DFT results

Compound & Symmetry & System & Method & Result \\
\hline
monoclinic Ti$_{4}$Mo$_{2}$Si$_{5}$ & C2/c & - & SOGGA11 & near-Fermi-level density of states (DOS, window half-width ≈ 0.4 eV) 0.516 states/eV per atom \\
hexagonal Ag$_{6}$SnSb & P$\bar{6}$m2 & - & DFT-LDA & near-Fermi-level density of states (DOS, window half-width ≈ 0.4 eV) 0.292 states/eV per atom \\
tetragonal ZrTaIr$_{2}$ & P4/mmm & point defect $\mathrm{Co_{Ir}}$, 1 out of 16 & DFT (PBEsol) & near-Fermi-level density of states (DOS, window half-width ≈ 0.4 eV) 0.751 states/eV per atom \\
orthorhombic NbMoS$_{2}$Se$_{2}$ & Imm2 & - & HSE06+D3(BJ) & near-Fermi-level density of states (DOS, window half-width ≈ 0.4 eV) 0.247 states/eV per atom \\
tetragonal Mg$_{3}$YPd$_{4}$ & P4/mmm & point defect $\mathrm{v_{Y}}^{×}$, calculated in a cell of 32 atoms & hybrid DFT (HSE06) & near-Fermi-level density of states (DOS, window half-width ≈ 0.4 eV) 0.299 states/eV per atom \\
hcp Co & P6$_{3}$/mmc & point defect $\mathrm{Hf_{Co}}$, 1 out of 36 & TM & near-Fermi-level density of states (DOS, window half-width ≈ 0.4 eV) 0.944 states/eV per atom; spin polarization around the Fermi energy -63.78 %; max. atomic spin moment m$_{s}$ 1.713 Bohr magnetons \\
Cs2TaBr2I4 & C2/m & K substituting for Cs, 1 in 8 & hybrid DFT (HSE06) & near-Fermi-level density of states (DOS, window half-width ≈ 0.4 eV) 0.337 states/eV per atom \\
cubic Mo$_{3}$Pd$_{2}$N & P4$_{1}$32 & - & hybrid DFT (HSE06) & near-Fermi-level density of states (DOS, window half-width ≈ 0.4 eV) 0.373 states/eV per atom \\
rhombohedral Ca$_{3}$TaO$_{6}$ & R$\bar{3}$ & point defect $\mathrm{v_{O}}^{×}$ (site 2 of 2), calculated in a cell of 40 atoms & hybrid DFT (HSE06) & near-Fermi-level density of states (DOS, window half-width ≈ 0.4 eV) 0.555 states/eV per atom \\
orthorhombic Sr$_{3}$Mg$_{9}$Zn$_{2}$ & Immm & point defect $\mathrm{v_{Sr}}^{×}$ (17-fold site), calculated in a cell of 42 atoms & hybrid DFT (HSE06) & near-Fermi-level density of states (DOS, window half-width ≈ 0.4 eV) 0.450 states/eV per atom \\
rhombohedral Y$_{4}$Ir$_{2}$Pd & R$\bar{3}$m & - & TM & near-Fermi-level density of states (DOS, window half-width ≈ 0.4 eV) 0.522 states/eV per atom \\
orthorhombic Hf$_{3}$Pd$_{4}$Si$_{4}$ & Immm & point defect $\mathrm{Ge_{Si}}$ (next to 6 Hf, 2 Pd and 1 Si), x_Ge = 25% & rSCAN & near-Fermi-level density of states (DOS, window half-width ≈ 0.4 eV) 0.296 states/eV per atom \\
SnGe5Si8 & R3m & neutral Ge interstitial, 42-atom cell & hybrid DFT (HSE06) & near-Fermi-level density of states (DOS, window half-width ≈ 0.4 eV) 0.101 states/eV per atom \\
orthorhombic TaMo2ReSe8 & No. 25 & Sb atom occupying a Mo lattice site (SbMo) (site 2 of 2), 1 out of 4 & rev-vdW-DF2 & near-Fermi-level density of states (DOS, window half-width ≈ 0.4 eV) 0.376 states/eV per atom; M$_{tot}$ per cell 0.001 Bohr magnetons; max. atomic spin moment m$_{s}$ 0.001 Bohr magnetons \\
NaCl-type NpSb & - & point defect $\mathrm{Bi_{Sb}}$, 1 out of 16 & DFT-LDA & near-Fermi-level density of states (DOS, window half-width ≈ 0.4 eV) 3.747 states/eV per atom; spin polarization around the Fermi energy 94.40 %; M$_{tot}$ per cell 62.61 Bohr magnetons; max. atomic spin moment m$_{s}$ 3.590 Bohr magnetons \\
hexagonal FePt$_{3}$ & P6$_{3}$/mmc & point defect $\mathrm{v_{Pt}}^{×}$, calculated in a cell of 24 atoms & hybrid DFT (HSE06) & near-Fermi-level density of states (DOS, window half-width ≈ 0.4 eV) 0.392 states/eV per atom; spin polarization around the Fermi energy -17.37 %; max. atomic spin moment m$_{s}$ 3.821 Bohr magnetons \\
hexagonal NbSe$_{2}$ & P6$_{3}$/mmc & point defect $\mathrm{Sb_{Se}}$ (site 2 of 2), 1 out of 32 & rVV10 & near-Fermi-level density of states (DOS, window half-width ≈ 0.4 eV) 0.670 states/eV per atom \\
layered perovskite Sr$_{2}$RuO$_{4}$ & I4/mmm & point defect $\mathrm{Cl_{O}}$ (next to 2 Ru), x_Cl = 5% & DFT (r2SCAN) & near-Fermi-level density of states (DOS, window half-width ≈ 0.4 eV) 0.443 states/eV per atom \\
monoclinic PdCu$_{4}$ & C2/m & point defect $\mathrm{Au_{Pd}}$, 1 out of 6 & vdW-DF3-opt1 & near-Fermi-level density of states (DOS, window half-width ≈ 0.4 eV) 0.318 states/eV per atom \\
V2MoMn & P4/mmm & - & AM05 & near-Fermi-level density of states (DOS, window half-width ≈ 0.4 eV) 0.645 states/eV per atom \\
monoclinic Ni$_{2}$Cu$_{3}$Al$_{5}$ & Cm & - & mBEEF & near-Fermi-level density of states (DOS, window half-width ≈ 0.4 eV) 0.282 states/eV per atom \\
hexagonal ZrTaAlC & P6$_{3}$mc & point defect $\mathrm{O_{C}}$, x_O = 12.5% & DFT (r2SCAN) & near-Fermi-level density of states (DOS, window half-width ≈ 0.4 eV) 0.324 states/eV per atom \\
Ba2IrGaN & P4/mmm & Cs substituting for Ba, 1 in 12 & hybrid DFT (HSE06) & near-Fermi-level density of states (DOS, window half-width ≈ 0.4 eV) 0.505 states/eV per atom \\
orthorhombic VRuCoPt & Pmmm & point defect $\mathrm{Ru_{V}}^{×}$, calculated in a cell of 32 atoms & BEEF-vdW & near-Fermi-level density of states (DOS, window half-width ≈ 0.4 eV) 1.005 states/eV per atom \\
tetragonal La$_{2}$Ag$_{3}$GaAl$_{4}$ & P$\bar{4}$m2 & point defect $\mathrm{Ge_{Ga}}$, 1 out of 4 & DFT (r2SCAN) & near-Fermi-level density of states (DOS, window half-width ≈ 0.4 eV) 0.421 states/eV per atom \\
hexagonal Zr$_{3}$Ti$_{3}$CoSe$_{2}$ & P$\bar{6}$2m & - & vdW-DF3-opt1 & near-Fermi-level density of states (DOS, window half-width ≈ 0.4 eV) 0.831 states/eV per atom \\
hexagonal Sr$_{3}$RhN$_{3}$ & P6$_{3}$/m & point defect $\mathrm{v_{Rh}}^{×}$, calculated in a cell of 28 atoms & DFT (PBEsol) & near-Fermi-level density of states (DOS, window half-width ≈ 0.4 eV) 0.754 states/eV per atom \\
orthorhombic Ca$_{2}$In$_{3}$ & Fdd2 & point defect $\mathrm{Pb_{In}}$ (site 1 of 2), 1 out of 18 & hybrid DFT (HSE06) & near-Fermi-level density of states (DOS, window half-width ≈ 0.4 eV) 0.349 states/eV per atom \\
orthorhombic Mg$_{14}$ZrAl & Amm2 & point defect $\mathrm{Cd_{Mg}}$ (site 7 of 7), x_Cd = 1.79% & DFT (PBEsol) & near-Fermi-level density of states (DOS, window half-width ≈ 0.4 eV) 0.491 states/eV per atom \\
tetragonal Y$_{2}$Sc$_{2}$Ge$_{2}$N & I4/mmm & point defect $\mathrm{Y_{Sc}}^{×}$, calculated in a cell of 35 atoms & r²SCAN+SOC & near-Fermi-level density of states (DOS, window half-width ≈ 0.4 eV) 0.601 states/eV per atom \\
B11 TiAu & P4/nmm & point defect $\mathrm{Pt_{Ti}}$, 1 out of 16 & BEEF-vdW & near-Fermi-level density of states (DOS, window half-width ≈ 0.4 eV) 0.722 states/eV per atom \\
cubic HfMoCr$_{4}$ & F$\bar{4}$3m & point defect $\mathrm{v_{Cr}}^{×}$, calculated in a cell of 24 atoms & DFT (PBEsol) & near-Fermi-level density of states (DOS, window half-width ≈ 0.4 eV) 0.966 states/eV per atom \\